Computed values

When an inhibitor layer of pyridine (bound by pyridine → pyridine*) on a-SiO2 (4.1 OH/nm²) (1.45 nm² cell, 0.7 molecules per nm²) is calculated with transition-state theory on optB88-vdW//r2SCAN+rVV10 (remark: r2SCAN+rVV10 missed its lab check on layers' densities and losses; one patch of a glass that a learned potential made; the slab has a lower form; this layer may not form), the log10 of the rate constant of molecular desorption in s⁻¹ (150 °C) is 2.0, the log10 of the rate constant of molecular desorption in s⁻¹ (250 °C) is 4.9, the log10 of the rate constant of molecular desorption in s⁻¹ (350 °C) is 6.8 and the log10 of the rate constant of molecular desorption in s⁻¹ (450 °C) is 8.1.